First-principles data

When RuTiSr2O6 (No. 225) is calculated with MACE-MPA-0 (machine-learned potential), the compression modulus is 161 GPa.

When KNa2CdH5 (Immm) (on the lattice of KNa2MgH5) is calculated with DFT-PBEsol, the calculated band gap is 0.74 eV.